{"compound": "ScGa3O6", "space_group": "#146", "method": "MACE-MPA-0 (machine-learned potential)", "ΔE_mix vs. R-3c Sc2O3 and R-3c Ga2O3 [meV atom⁻¹]": 25.08}